Task: estimate the GGA-PBEsol result for Co_4/α-cristobalite SiO2(101), Cl coverage 4.9 per nm² (most stable structure located, not reacted with the substrate) (remark: the same calculation in r2SCAN+rVV10 missed its lab check; may include a change of the surface itself; a lower flat form between the capping groups may have been missed; a much lower form may have been missed; rests on an intact structure that is metastable against reacting with the surface; the flat form may be barely stable, or a saddle).
Answer: formation energy per atom with respect to bulk metal 2.93 eV and binding energy per atom relative to free atoms (positive = bound) 2.89 eV

Q: What does r2SCAN on HSE06 geometries give for substitutional Ir on the Al site (IrAl) in AlN (charge -1, spin 3/2, about C3v symmetry, nucleus: Al with 4 N at 1.88 to 1.90 Å, 5.3 Å from the atom with the most spin, mean of 6 alike) (remark: the isotropic part lacks core polarization)?
A: The ²⁷Al isotropic hyperfine coupling constant is 1.30 MHz and the ²⁷Al anisotropic hyperfine constant b (A∥ = a + 2b) is 0.17 MHz.

Task: estimate the r2SCAN with a full core hole result for an O atom (neighbours Zn at 1.94 Å (which has 4 O), Zn at 1.94 Å (4 O), In at 2.06 Å (5 O)) in amorphous In-Zn oxide (In:Zn = 1:5) (defect-free, quenched sample 6, 1 eV broadening, energy scale calibrated to ZnO's measured peak) (remark: such values missed their lab check; a learned potential made the glass).
Answer: oxygen K-edge XAS onset (0.25 Mb cross-section threshold) 531.72 eV, intensity-weighted mean energy of the O K-edge absorption (528–548 eV) 538.20 eV and photon energy at the only peak of the oxygen K-edge X-ray absorption spectrum 536.0 eV

Task: estimate the HSE06 result for C on B's site next to O on N's site in BN (F-43m) (charge -1, spin 1/2, about Cs symmetry, nucleus: N with 4 B at 1.54 to 1.59 Å, 2.42 Å from the atom with the most spin).
Answer: Np↑ − Np↓ in the atom's PAW sphere 0.007 electrons

Q: What does HSE06 on r2SCAN geometries give for an O atom (bonded to 2 Ga and 1 Zn; 3.58 Å from the defect) at interstitial H (charge -1; as H on metal; nearest metals Ga at 1.5 Å, Zn at 2.4 Å, Ga at 2.5 Å, Ga at 2.9 Å and Ga at 3.3 Å) in amorphous gallium zinc oxide with an atomic Ga:Zn ratio of 2:1 (remark: such values missed their lab check; a learned potential made the glass; usually not the lowest form at this charge)?
A: The C_Q(¹⁷O) is 3.40 MHz.

Q: What does r2SCAN+rVV10//rev-vdW-DF2 give for the surface reaction CCHCHCHCC_ads → CCHCHCHC_ads + C_ads over Pt(111) (remark: not checked against measurements)?
A: The energy of reaction with all species adsorbed separately is -0.63 eV.

Task: estimate the binary-encounter-Bethe (BEB) theory on Hartree-Fock orbitals with an ωB97M-V threshold result for gaseous Si(nPr)Cl (name: chloro(propyl)silicon) (remark: this method missed its lab check).
Answer: maximum total ionisation cross section by electron impact 14.6 Å²

Q: What does GGA-PBEsol give for molybdenum diffusion along the (11-22)[1-100] symmetric tilt grain boundary in hexagonal close-packed ruthenium (remark: the same calculation in r2SCAN missed its lab check)?
A: The Q ∥ [1-100] (incl. any defect formation) is 4.57 eV, the Q ∥ [11-2-3] (incl. any defect formation) is 3.81 eV, the minimum activation energy over directions, referenced to bulk diffusion is -1.74 eV and the activation energy of the triple product sδD_gb minus that of bulk diffusion (easiest direction) is -1.91 eV.